PW91 predicts that a (001) surface slab of Al3Ru2 (approximately 7 Å thick) (remark: doubtful) has a DOS within ~0.2 eV of EF of 0.198 states/eV per atom.
DFT (PBEsol) predicts that a 2D sheet of hafnium zirconate has an orientationally averaged effective hole mass (harmonic average) of 1.708 m_0.
PBE+D3(BJ) predicts that ZrBr (space group R-3m) has a formation energy from the elements of -1.18 eV atom⁻¹.
DFT (PBE) predicts that the (11-20) face of aluminium diboride (space group No. 191) (9.0 Å slab) has a surface energy σ of 2.11 J/m2.
DFT (PBE) predicts that the (001) face of indium monobismuthide (space group No. 129) (19.5 Å slab) has a surface energy σ of 0.20 J/m2.
DFT (PBE) predicts that the (10-10) face of NiAs-type nickel bismuthide (3.6 Å slab) has a surface energy σ of 0.59 J/m2.
DFT (r2SCAN) predicts that Pt3Al4 (space group C2/m) has a DOS within ~0.4 eV of EF of 0.338 states/eV per atom.
MACE-MPA-0 (machine-learned potential) predicts that CdFeO2 (space group No. 166) (remark: doubtful: it relaxed to a cell whose proportions differ from the given one's by over 8%) has an elastic stiffness coefficient c44 of 26.73 GPa and a polycrystalline Poisson's ratio ν (Hill average) of 0.413.
DFT-LDA gives a 2D sheet of SSeSn (space group No. 8) (1 ML) an orientationally averaged effective hole mass (harmonic average) of 0.407 m_0.
AM05 predicts that ruthenium oxide (space group No. 136) (remark: doubtful: it includes the strain energy of another functional's geometry) has a formation energy from the elements of -1.07 eV atom⁻¹. Measurements on it find a formation enthalpy of -306 kJ/mol (tetragonal, 298 K).
DFT (r2SCAN) gives the (10-10) face of carborundum (space group No. 194) (12.4 Å slab) (remark: doubtful: it includes the strain energy of another functional's geometry) a surface energy σ of 3.30 J/m2. Experiment gives SiC (phase not stated) a mean surface energy of 2.8 J/m² (ceramic).
r2SCAN+SOC gives an In atom occupying a Ga lattice site (InGa) in GaTi2 (space group No. 194) (sublattice concentration 1/12) a DOS within ~0.4 eV of EF of 0.981 states/eV per atom.
DFT (PBE) gives a 2D sheet of indium(II) telluride an a of 4.366 Å, a b-axis lattice constant of 7.552 Å, a mean NN distance of 2.844 Å, a height difference Δz between the highest and lowest atoms of 5.585 Å and a mean bond length at the Te site for 3-fold coordination of 2.875 Å.
DFT (PBE) gives a Nb atom occupying a Zr lattice site (NbZr) (next to 6 O) in O3SeZr2 (space group No. 25) (sublattice concentration 1/8) an a of 3.934 Å, a b-axis lattice constant of 7.218 Å, a lattice constant c of 7.647 Å, an average distance from the impurity site to the 6 nearest atoms of 2.064 Å and a relative change in volume per atom of -1.187 %.
r2SCAN+D3(BJ) gives a S atom occupying a Se lattice site (SSe) (next to 1 Mo and 2 Nb) in MoNbSe4 (space group No. 51) (sublattice concentration 1/16) (remark: doubtful: the cells may differ in a second way, such as a distortion that only some of them made, so their differences needn't come from the stated change) an a of 12.83 Å, a b-axis lattice constant of 3.375 Å, a lattice constant c of 5.847 Å, an average distance from the impurity site to the 3 nearest atoms of 2.424 Å and a relative change in volume per atom of -0.717 %.
PET-OMat-S (machine-learned potential) gives the (100) face of D022 vanadium trialuminide (space group No. 139) (3.8 Å slab) a surface energy σ of 1.78 J/m2.